First-principles data

yttrium hexaboride [Pm3̄m] by r2SCAN -> electronic density of states near the Fermi level (within about 0.4 eV) 0.113 states/eV per atom
Ga₅AlN₄P₂ [P3m1], substitutional O impurity at the N site (ON) (site 4 of 4), with 25% oxygen by r2SCAN -> electronic density of states near the Fermi level (within about 0.4 eV) 0.111 states/eV per atom
Hf₂NbN₃ [P3̄m1], substitutional Sb impurity at the Nb site (SbNb), on 1 of 4 sublattice sites by PBE -> electronic density of states near the Fermi level (within about 0.4 eV) 0.345 states/eV per atom
In2GaAs2Sb [P3m1], Sn substituting for In (next to 4 As), 12.5% Sn by PBE -> electronic density of states near the Fermi level (within about 0.4 eV) 0.137 states/eV per atom
Ta₂Si₃C₅ [Cm] by r2SCAN (remark: doubtful) -> electronic density of states near the Fermi level (within about 0.4 eV) 0.192 states/eV per atom
TaMoS₂Se₂ [R3m] by r²SCAN+D3(BJ) -> electronic density of states near the Fermi level (within about 0.4 eV) 0.332 states/eV per atom
HfZrN₂ [R3̄m] by r2SCAN -> electronic density of states near the Fermi level (within about 0.4 eV) 0.307 states/eV per atom
CoCuGa3 [P3m1] by PBE -> electronic density of states near the Fermi level (within about 0.4 eV) 0.345 states/eV per atom
Ba₂SrNb₃O₉ [P3̄m1] by LDA -> electronic density of states near the Fermi level (within about 0.4 eV) 0.237 states/eV per atom
W₂GeSi₃ [Fdd2], substitutional Sn impurity at the Si site (SnSi) (next to 3 Ge, 2 Si and 5 W), on 1 of 12 sublattice sites by LDA -> electronic density of states near the Fermi level (within about 0.4 eV) 0.175 states/eV per atom
Ta₃Mo₂CrN₆ [P3m1], substitutional O impurity at the N site (ON) (site 6 of 6), with 16.7% oxygen by r2SCAN -> electronic density of states near the Fermi level (within about 0.4 eV) 0.461 states/eV per atom
1T-titanium disulfide by r²SCAN+D3(BJ) (remark: doubtful: the average over energy may be far from the value at the Fermi level itself, and can even change the other way) -> electronic density of states near the Fermi level (within about 0.4 eV) 0.128 states/eV per atom
MgY₂NiCu [Cmmm] by PBE -> electronic density of states near the Fermi level (within about 0.4 eV) 0.809 states/eV per atom
Hf₃Ti₂N₅ [C2/m], substitutional P impurity at the N site (PN) (site 1 of 3), on 1 of 15 sublattice sites by r2SCAN -> electronic density of states near the Fermi level (within about 0.4 eV) 0.380 states/eV per atom
β-molybdenum digermanide [I4/mmm], at a (001) biaxial strain of +1% by optB88-vdW -> electronic density of states near the Fermi level (within about 0.4 eV) 0.246 states/eV per atom
ScTaInC [P6̄m2], neutral Ta vacancy defect (VTa), calculated in a cell of 32 atoms by PBE -> electronic density of states near the Fermi level (within about 0.4 eV) 0.498 states/eV per atom
copper [Fm3̄m], Ag at a substitutional site (AgCu), on 1 of 27 sublattice sites by PBEsol -> electronic density of states near the Fermi level (within about 0.4 eV) 0.284 states/eV per atom
Pt₃NiAl₆ [P3m1], substitutional Pd impurity at the Pt site (PdPt) (site 2 of 3), on 1 of 9 sublattice sites by PBEsol -> electronic density of states near the Fermi level (within about 0.4 eV) 0.221 states/eV per atom
TaW₂N₃ [P31c], neutral W vacancy defect (VW) (site 1 of 2), calculated in a cell of 36 atoms by PBE -> electronic density of states near the Fermi level (within about 0.4 eV) 0.337 states/eV per atom
Zr₂TiNiSi₄ [Pm], substitutional Ga impurity at the Si site (GaSi) (10-fold site), with 6.25% gallium by PBEsol -> electronic density of states near the Fermi level (within about 0.4 eV) 0.530 states/eV per atom
Li₂AuGa [F4̄3m], neutral Li-on-Ga antisite (LiGa), calculated in a cell of 32 atoms by vdW-DF-cx -> electronic density of states near the Fermi level (within about 0.4 eV) 0.296 states/eV per atom
Co₄HfZrSi₄ [P4/mmm] by PW91 -> electronic density of states near the Fermi level (within about 0.4 eV) 0.577 states/eV per atom
TaSi5C6 [P3m1] by PBEsol -> electronic density of states near the Fermi level (within about 0.4 eV) 0.184 states/eV per atom
Ti₃Co₃GeSi₂ [P31m], neutral Ti vacancy defect (VTi), calculated in a cell of 27 atoms by r2SCAN -> electronic density of states near the Fermi level (within about 0.4 eV) 0.657 states/eV per atom
PtTeSe [P3m1] by revTPSS -> electronic density of states near the Fermi level (within about 0.4 eV) 0.318 states/eV per atom
Ru₂PtAg [P3m1], substitutional Au impurity at the Ru site (AuRu) (site 5 of 6), with 16.7% gold by PBEsol+SOC -> electronic density of states near the Fermi level (within about 0.4 eV) 0.760 states/eV per atom
Al₃N₂P [P3m1], substitutional Fe impurity at the Al site (FeAl) (site 3 of 6), on 1 of 18 sublattice sites by PBE -> electronic density of states near the Fermi level (within about 0.4 eV) 0.129 states/eV per atom, degree of spin polarisation around E_F -47.28 %, total spin magnetic moment of the cell 4.187 μ_B, maximum spin magnetic moment on a single atom 3.319 μ_B
InAuSn8 [C222] by LDA -> electronic density of states near the Fermi level (within about 0.4 eV) 0.395 states/eV per atom
Sn₂Si₃C₄Ge [Cm], neutral Ge-on-Sn antisite (GeSn) (next to 3 C and 1 Ge), calculated in a cell of 30 atoms by PBE -> electronic density of states near the Fermi level (within about 0.4 eV) 0.141 states/eV per atom
TiCuAl4 [Cmmm], neutral Ti-on-Al antisite (site 5 of 5), 24-atom cell by PBEsol -> electronic density of states near the Fermi level (within about 0.4 eV) 0.514 states/eV per atom
MgLa2Ni2 [P4/mbm] by r²SCAN+rVV10 -> electronic density of states near the Fermi level (within about 0.4 eV) 0.691 states/eV per atom
LaRu₂Al₂B [P4/mmm], substitutional Pt impurity at the Ru site (PtRu), on 1 of 8 sublattice sites by PBEsol -> electronic density of states near the Fermi level (within about 0.4 eV) 0.398 states/eV per atom